Calculated properties

Within r2SCAN meta-GGA, Cu-site Y at the (111) ISF in cubic Cu (copper) in Fm3̄m, No. 225 (remark: this method missed its lab check) is found to have a Δγ per 1% of sites (dilute random solution estimate) of -5.9 mJ/m².